DFT results

[PBEsol on HSE06 geometries] 4H-silicon carbide, B_C-O_i, 4H polytype, charge +2, spin 1/2, on the quasi-cubic site of C, about Cs symmetry, nucleus: C with 4 Si at 1.86 to 1.91 Å, 3.13 Å from the atom with the most spin, mean of 2 alike: isotropic ¹³C hyperfine coupling constant = 3.45 MHz, axial component b of the carbon-13 hyperfine tensor (A∥ = a + 2b) = 3.86 MHz, Voronoi atomic spin population ρ = 0.035 electrons